First-principles data

Co$_{10}$NiPd (space group P3m1) by PET-OMat-S (machine-learned potential) → B$_0$ 161 GPa
Ag$_3$Cu$_3$Sn$_2$ (space group Amm2), -0.5% [010] uniaxial strain by SevenNet-0 (machine-learned potential) → average volume per atom 17 A^3/atom
BaPCl (space group Cc), -2% biaxial strain in the (001) plane by DFT-r2SCAN → cell parameter a 9.260 angstrom, unit-cell parameter b 4.742 angstrom, c lattice constant 9.379 angstrom, ρ$_{calc}$ 3.698 g cm⁻³, average nearest-neighbor distance 2.558 angstrom, shortest bond length from Cl to its first coordination sphere 2.249 angstrom
Ge3S2Se (space group Immm) by DFT-PBEsol → average volume per atom 20 A^3/atom